First-principles data

Compound  Symmetry  System  Functional  Remark  Result
orthorhombic LaGaO3  Pnma, no. 62  Er incorporated on the La sublattice, 1 in every 8 substituted  DFT (PBEsol)  -  a 5.503 Å; unit-cell edge length b 7.749 Å; lattice parameter c 5.469 Å; average of the 8 shortest interatomic distances from the doping site 2.464 Å; volume change per atom -0.695 %
TaCo2Al5  I4/mmm, no. 139  (100) surface, 3.9 Å thick  DFT (PBEsol)  -  work function 4.46 eV
Hg5SeTe4  Cm  (010) surface, 6.8 Å film  r2SCAN meta-GGA  -  conduction band minimum below the vacuum level 4.20 eV
La5AgIn4  P4/mmm  -  HSE06 hybrid DFT  -  calculated Eg 0.00 eV
CaLa9Y2  P4/mmm  neutral La vacancy (site 4 of 4), 24-atom cell, from the pure elements  r2SCAN meta-GGA  -  formation energy E_f 1.44 eV
Rb3NaW2O8  P-3m1  Cl substituting for O (2-fold site), 1 in 24  r2SCAN meta-GGA  doubtful: differences from other cells or methods may come from unequal k-meshes, smearings or other settings  largest atomic spin magnetic moment 0.274 μB
Fe13Co3  P4/mmm, no. 123  neutral Fe-site vacancy (site 4 of 4), 32-atom supercell, Co-rich conditions  MACE-MPA-0 (machine-learned potential)  -  formation energy E_f 2.16 eV
Rb4K4Ag4As3P  Cm, no. 8  -  r2SCAN meta-GGA  -  volume 31.0 Å3/atom
Li3ClI2  Imm2, no. 44  (100) surface, 8.6 Å thick  HSE06 hybrid DFT  -  conduction band minimum below the vacuum level 1.71 eV
eta-Mn3N2  I4/mmm  (101) surface, 8.2 Å film  r2SCAN meta-GGA  not the ground state  specific surface energy 1.77 J m-2
Au3Cu3Ga  P63/m, no. 176  -  SevenNet-0 (machine-learned potential)  -  formation enthalpy -0.08 eV per atom
V2AlGa2  P1, no. 1  -  r2SCAN meta-GGA  -  volume 14.3 Å3/atom
Ba9In4N  P-1, no. 2  -  v2-sregTM  -  average DOS within approximately ±0.4 eV of the Fermi level 1.032 states/eV per atom
In3Ga4P3As4  R3m, no. 160  -  HSE06 hybrid DFT  -  calculated widest gap in the density of states around EF 0.692 eV; calculated HOMO-LUMO energy gap ΔEHL 0.692 eV
Na3AsSe3  R3c, no. 161  -  r2SCAN meta-GGA  -  a 11.88 Å; lattice parameter c 8.599 Å
4M-YSeF  -  P incorporated on the Se sublattice (site 1 of 4), 6.25% P doping  r2SCAN meta-GGA  -  a 9.988 Å; unit-cell edge length b 4.073 Å; lattice parameter c 13.07 Å; average of the 5 shortest interatomic distances from the doping site 2.962 Å; volume change per atom 0.009 %
Ga2SbS4  I4/m  -  DFT (PBEsol)  -  lowest optical phonon frequency at Γ (imaginary shown as negative) -34.14 1/cm
Zr4C2SbS  P-6m2, no. 187  Hf incorporated on the Zr sublattice (site 1 of 2), 1 in every 16 substituted  r2SCAN meta-GGA  -  a 3.436 Å; lattice parameter c 13.09 Å; average of the 3 shortest interatomic distances from the doping site 2.293 Å; volume change per atom -0.244 %
Cd3SSe2  Cc, no. 9  As incorporated on the S sublattice, 1 in every 6 substituted  r2SCAN meta-GGA  -  a 7.462 Å; unit-cell edge length b 12.72 Å; lattice parameter c 7.469 Å; average of the 4 shortest interatomic distances from the doping site 2.622 Å; volume change per atom 0.671 %
Ag2HgSiSSe3  Cm, no. 8  -  HSE06 hybrid DFT  -  calculated widest gap in the density of states around EF 1.018 eV; calculated HOMO-LUMO energy gap ΔEHL 1.018 eV
In2PAs  Pca21  neutral In vacancy (next to 3 As and 1 P), 32-atom cell  HSE06 hybrid DFT  -  calculated HOMO-LUMO energy gap ΔEHL 0.000 eV
ZrTi2Mn  P4/mmm  (110) surface, 4.2 Å film  HSE06 hybrid DFT  -  calculated Eg 0.00 eV
rock-salt TaC  Fm-3m  In substituting for Ta, 1 in 27  r2SCAN+SOC  -  energy of substitution 4.76 eV
Co4Pt3  I4/mmm, no. 139  (100) surface, 4.0 Å thick  DFT (PBEsol)  -  average DOS within approximately ±0.2 eV of the Fermi level 1.216 states/eV per atom; spin polarization near EF -56.43 %; largest atomic spin magnetic moment 2.012 μB